DFT results

## iridium thermal ALD on the Ir(111) surface by alternating IrCl3 and SiH4 pulses, doses: 10 Pa for 2 s then 100 Pa for 10 s, with 5 s purges
a mean-field microkinetic model on RPBE//rev-vdW-DF2 (worse than guessing on published processes) results
remark: this model missed its lab check; some by-products' volatility is assumed; unlimited, CVD-like growth from an endless supply of gas
net Ir atom uptake per ALD cycle at 300 °C: 20 atoms/nm²
net Ir atom uptake per ALD cycle at 400 °C: 960 atoms/nm²

## near-interface oxygen vacancy in a-Al$_2$O$_3$/a-SiO$_2$, a-SiO$_2$ side, 1.4 Å from interface 2, local coordination 1 Al + 1 Si
DFT (r2SCAN) results
remark: one site in one model; not converged with the cell's size; the same calculation in HSE06 missed its lab check
Fermi level above the amorphous Al$_2$O$_3$ VBM at which charge states +2 and 0 have equal formation energy: 2.24 eV